| Crystal | Space group | Case | Theory | Remark | Result |
|---|---|---|---|---|---|
| Ti₃Pt₂NiSi₃ (titanium platinum nickel silicide) | P3m1, #156 | - | hybrid DFT (HSE06) | - | computed maximum bandgap in the neighbourhood of the Fermi energy 1.355 eV; computed occupied-unoccupied gap 1.355 eV |
| I₂O₈U | P2₁/c, #14 | substitutional P impurity at the O site (P(O)) (site 2 of 4), on 1 of 32 sublattice sites | DFT (PBEsol) | - | total spin moment per cell 1 μB; maximum atom-resolved spin moment 0.408 μB |
| NbSe₇TeW₃ | P3m1, #156 | substitutional I impurity at the Se site (I(Se)) (site 4 of 7), on 1 of 21 sublattice sites | sX-LDA | - | DOS within ~0.4 eV of EF 0.201 states/eV per atom |
| (1 0 0)-oriented CSi₄Sn surface | Imm2, #44 | d_slab = 5.4 Å | DFT (r2SCAN) | - | ⟨dNN⟩ 2.129 Å; extent of the slab's atomic coordinates along the surface normal 4.697 Å; shortest interatomic distance d_min 1.391 Å |
| Ti5TaN6 | C2/m | - | DFT (PBEsol) | - | DOS within ~0.4 eV of EF 0.422 states/eV per atom; arithmetic mean of the Voigt and Reuss shear moduli 194.3 GPa; Hill-averaged Young's modulus 481.6 GPa; ν_VRH 0.239; vL (polycrystal) 8.787 km/s; polycrystalline transverse sound velocity 5.146 km/s |
| BaReF₆ (barium rhenium fluoride) | R3̄m, #166 | (112̄0) slab, d_slab = 3.7 Å | hybrid DFT (HSE06) | - | maximum atom-resolved spin moment 1.802 μB |
| AsHKNa | P3m1, #156 | - | DD-RSH-CAM | - | computed E_gap 1.83 eV |
| (0 1 0)-oriented orthorhombic SnTi₃ surface | - | d_slab = 15.6 Å | MS1 | doubtful: it includes the strain energy of another functional's geometry | surface energy per unit area 1.73 J m-2 |
| YSc₅InN₇ (yttrium scandium indium nitride) | R3m, #160 | neutral N monovacancy (V(N)) (site 2 of 7), 42-atom cell, μi = μi(pure element) | r²SCAN+rVV10 | - | formation energy E_f 4.24 eV |
| intermetallic FeAl₅ | I4/mcm, #140 | neutral Al monovacancy (V(Al)) (2-fold site), 24-atom supercell, Al-rich conditions | TM | doubtful: it includes the strain energy of another functional's geometry | formation energy E_f 2.28 eV |
| Sc₆ZnCd₄Si (scandium zinc cadmium silicide) | Amm2, #38 | - | MACE-MPA-0 (machine-learned potential) | - | formation energy per atom -0.34 eV/atom |
| Cu2GaAlTe4 | I-4 | Ge substituting for Al, 1 in 4 | hybrid DFT (HSE06) | doubtful: it includes the strain energy of another functional's geometry | substitution energy E_sub 2.00 eV |
| Co2VSiGe | Cmcm | - | optB86b-vdW | doubtful: it includes the strain energy of another functional's geometry | formation energy per atom -0.14 eV/atom |
| Ca₂Ga₂O₅ (calcium gallium oxide) | Ima2, #46 | substitutional P impurity at the Ga site (P(Ga)) (6-fold site), on 1 of 8 sublattice sites | DFT (PBEsol) | - | computed maximum bandgap in the neighbourhood of the Fermi energy 1.507 eV; computed occupied-unoccupied gap 1.507 eV |
| OsTlO₃ (osmium thallium oxide) | R3̄, #148 | (112̄0) slab, d_slab = 10.7 Å | DFT (PBEsol) | - | vacuum work function 4.14 eV |
| intermetallic Ti₆NiAg₃Al₂ | I4mm, #107 | - | DFT (PBEsol) | - | average volume per atom 15.6 Å³ per atom |
| Pd4In3Al | R3 | neutral Pd-on-Al antisite, 32-atom cell, from the pure elements | DFT (r2SCAN) | doubtful | formation energy E_f 1.48 eV |
| Nb3S4 | P63/m | - | DFT (r2SCAN) | - | DOS within ~0.4 eV of EF 0.421 states/eV per atom |
| Sc4PdAg3 | P4/mmm | neutral Sc vacancy (8-fold site), 32-atom cell, from the pure elements | MS-B86bl | doubtful: it includes the strain energy of another functional's geometry | formation energy E_f 2.14 eV |
| Ru3CoNiAl5 | P4mm | neutral N interstitial, 40-atom cell, from the pure elements | PET-OMAD-S (machine-learned potential) | - | formation energy E_f 1.05 eV |
| Cs₃Na₃As₂ (cesium sodium arsenide) | R3̄m, #166 | substitutional Si impurity at the As site (Si(As)), on 1 of 8 sublattice sites | AM05 | - | total spin moment per cell 1.1 μB; maximum atom-resolved spin moment 0.203 μB |
| (1 0 0)-oriented F₆SbTl surface | C2/m, #12 | d_slab = 3.8 Å | HSE12s | - | computed E_gap 6.09 eV |
| RbCaF₃ (rubidium calcium fluoride) | P4/mbm, #127 | (1 0 0) slab, d_slab = 12.5 Å | DFT (LDA) | - | E_vac − E_VBM 7.21 eV |
| Nb5VNi2 | P-4m2 | - | DFT (r2SCAN) | - | average volume per atom 15.7 Å³ per atom |
| K₂PtH₄ (potassium platinum hydride) | P4₂/mnm, #136 | (1 0 0) slab, d_slab = 13.9 Å | hybrid DFT (HSE06) | - | computed minimum direct band gap 4.100 eV |
| Sn₂NiF₆ (tin nickel fluoride) | P3̄, #147 | (101̄0) slab, d_slab = 10.1 Å | hybrid DFT (HSE06) | - | electron affinity (EA) 2.76 eV |
| Ag3Te2 | P-421m | (001) surface, 10.2 Å film | BEEF-vdW | - | DOS within ~0.2 eV of EF 0.622 states/eV per atom |
| intermetallic NiAgAl₂ | P4/mmm, #123 | substitutional Fe impurity at the Ni site (Fe(Ni)), on 1 of 8 sublattice sites | DFT (r2SCAN) | - | DOS within ~0.4 eV of EF 0.269 states/eV per atom; spin polarization near the Fermi level -3.83 %; maximum atom-resolved spin moment 1.708 μB |
| Al₂As₂InSb | I4̄m2, #119 | - | DFT (PBEsol) | without LO-TO splitting | ω_max(Γ) 351 cm-1 |
| TiSnPtSe6 | P312 | sheet, 2 layers | r²SCAN+rVV10 | - | electron affinity (EA) 5.39 eV |
| Sn₃CuO₄ (tin copper oxide) | Amm2, #38 | freestanding sheet, 2-layer stack | MS-PBEl | doubtful | vacuum work function 4.50 eV |
| AuBi₂Sb (gold bismuth antimonide) | R3̄m, #166 | (101̄0) slab, d_slab = 3.7 Å | hybrid DFT (HSE06) | - | computed E_gap 0.00 eV |